DFT (PBEsol) predicts that half-Heusler MgPtSn has a K$_{0}$ of 101 GPa.
DFT (PBEsol) gives FeCu2Zn [P4/mmm] (remark: doubtful) a K$_{0}$ of 154 GPa.
r2SCAN meta-GGA gives HfPdMnGa [F-43m] a K$_{0}$ of 176 GPa.
DFT (PBEsol) predicts that BaNiGe$_{2}$ [Cmcm] has a K$_{0}$ of 73 GPa.